Calculated properties

DFT-r2SCAN predicts that YMgPt2 (No. 123) has a density of states at the Fermi energy of 0.37 per eV per atom.
DFT-r2SCAN predicts that Sc6RhAl3 (P21/m) has a density of states at the Fermi energy of 0.69 per eV per atom.
DFT-r2SCAN gives Y2ZnGa3 (No. 69) a density of states at the Fermi energy of 0.49 per eV per atom.
DFT-r2SCAN predicts that ZrPt3Si2 (C2/m) has a density of states at the Fermi energy of 0.27 per eV per atom.